DFT results

We ran optB88-vdW//rev-vdW-DF2 on the reaction Ni(CH2CHCH)* → Ni* + CH2CHCH* on Ni/Si-terminated NiSi(010) (axes b < a < c) (remark: this method puts whole depositions too far uphill) and found that its ΔE_rxn (species adsorbed separately) is -0.11 eV.
We ran RPBE//rev-vdW-DF2 on the reaction CF3C(O)2CHC(CF3)O* + O* → CF3C(O)2CC(CF3)O* + OH* on the Ir(100) surface (remark: not checked against measurements) and found that its ΔE_rxn (species adsorbed separately) is -0.24 eV.